Q: What does DFT (r2SCAN) give for triclinic BaIn2RuO6 in #2?
A: The magnetic moment is 0.00 Bohr magnetons per atom.

Q: What does DFT (r2SCAN) give for Al4GeC2 in P3?
A: The magnetic moment is 0.00 Bohr magnetons per atom.

Task: estimate the DFT (r2SCAN) result for cubic VRe in #221.
Answer: magnetic moment 0.00 Bohr magnetons per atom

Task: estimate the DFT (r2SCAN) result for YPt3In in P-31c.
Answer: magnetic moment 0.00 Bohr magnetons per atom

Task: estimate the DFT (r2SCAN) result for cubic Y3ScO6 in #206.
Answer: magnetic moment 0.00 Bohr magnetons per atom

Task: estimate the r2SCAN+rVV10 result for BiPa2S6 in P-1.
Answer: magnetic moment 0.00 Bohr magnetons per atom

Q: What does r2SCAN+rVV10 give for triclinic InSnBSe5 in #1?
A: The magnetic moment is 0.00 Bohr magnetons per atom.

Q: What does r2SCAN+rVV10 give for monoclinic BiAuSe2 in #12?
A: The magnetic moment is 0.00 Bohr magnetons per atom.